First-principles data

When Mn4Zn3GaGe4 in Amm2 is calculated with HSE (remark: doubtful), the cell volume per atom is 17.2 A^3/atom.

We ran GGA-PBEsol on In3Al2P3As2 in Imm2 (+2% biaxial strain in the (001) plane) (remark: without LO-TO splitting) and found that its highest-frequency Γ mode without LO–TO splitting is 391 cm⁻¹.